Crystal & Symmetry & Case & Method & Result \\
\hline
GaVGe2 & P3m1 & (11-20) surface, 8.2 Å film & PET-OMat-S (machine-learned potential) & specific surface energy 0.39 J m-2 \\
Cd2HfZrO6 & R3 & - & DFT-PBEsol & calculated energy band gap 2.49 eV \\